| compound | space group | functional | result |
|---|---|---|---|
| tetragonal Nb$_2$Si (211) | I4/mcm, tetragonal | DFT (r2SCAN) | vacuum work function 4.27 eV |
| orthorhombic Zn$_3$TeS$_2$ | Cmc2$_1$, orthorhombic | DFT (r2SCAN) | formation energy per atom -0.81 eV per atom |